Nb₃CN₂ (space group P-6m2)
functional: PBE
electronic density of states near the Fermi level (within about 0.4 eV): 0.381 states/eV per atom

NbTaCN (space group Pm)
functional: LAK
electronic density of states near the Fermi level (within about 0.4 eV): 0.516 states/eV per atom

RhCoFe₂N (space group P4/mmm), superlattice with 1/1 periodicity
functional: PBEsol
electronic density of states near the Fermi level (within about 0.4 eV): 1.012 states/eV per atom
spin polarization around the Fermi energy: -32.34 %
maximum atom-resolved spin moment: 2.359 μ_B

ZnCuO₂ (space group P3m1)
functional: LDA
remark: doubtful
electronic density of states near the Fermi level (within about 0.4 eV): 0.626 states/eV per atom

Heusler SnAg₂Li
functional: vdW-DF-C09
electronic density of states near the Fermi level (within about 0.4 eV): 0.225 states/eV per atom

Sc (scandium) (space group Fm-3m)
functional: LDA
electronic density of states near the Fermi level (within about 0.4 eV): 1.663 states/eV per atom

CrMo (space group Cmmm), 1 + 1 superlattice
functional: PBE
electronic density of states near the Fermi level (within about 0.4 eV): 0.809 states/eV per atom
intraband plasma frequency ωp (isotropic average): 7.531 eV
bulk resistivity × MFP, directional mean: 5.798 10⁻¹⁶ Ω m²

antiperovskite InTi₃C (space group Pm-3m)
functional: PBE
electronic density of states near the Fermi level (within about 0.4 eV): 0.713 states/eV per atom